First-principles data

F_O in a-InGaZnO₄, charge +1, as a fluoride ion, with F bonded to Ga at 2.11 Å, Zn at 2.19 Å, In at 2.22 Å, Zn at 2.36 Å by r2SCAN (remark: a learned potential made the glass) => harmonic frequency of the defect's highest localized mode with the host clamped 351 1/cm, q_Bader of that F -0.81 e
Si-CH₃-terminated amorphous SiO₂ (4.1 groups per nm²), reaction RuO4 → RuO4* (with its Ru=O added across a bond of the surface's Si, which opens), lateral cell area: 1.45 nm² by rev-vdW-DF2//r²SCAN+rVV10 (remark: r2SCAN+rVV10 missed its lab check on barriers; may include the release of crowding strain; one patch of a glass that a learned potential made; the slab may have a lower form) => transition-state level, with the zero of energy at the separated reactants 1.37 eV